First-principles data

crystal; space group; system; functional; density of electronic states g(E) within roughly 0.4 eV on either side of the Fermi level [states/eV per atom]; spin polarization ratio near the Fermi energy [%]; net spin magnetization integrated over the cell [μB]; largest atomic spin magnetic moment [μB]
Sr2MoAlO6; #225; neutral Al-site vacancy (V(Al)), supercell of 40 atoms; r²SCAN; 0.141; 54.91; 0.996; 0.276